Zn5TeSe4 (I-4m2); HSE06 hybrid DFT; heat of formation: -0.81 eV per atom
Ti3Mn2Rh (P4/mmm); r2SCAN meta-GGA; heat of formation: -0.42 eV per atom